Compound	Space group	Case	Functional	Calculated band gap [eV]
MgCdHgS3	-	(010) film, about 8 Å thick ({100} on the underlying tetragonal axes), with Se for the outermost S	HSE06	2.13
TaH2	-	(111) film, about 10 Å thick, with N for the outermost H	vdW-DF3-opt2	0.00
ordered Sr$_{3}$Sn$_{0.5}$Ge$_{0.5}$O	Imm2, #44	-	LDA	0.00
Bi$_{4}$OS$_{3}$Te$_{2}$	C222, #21	-	PBEsol	0.00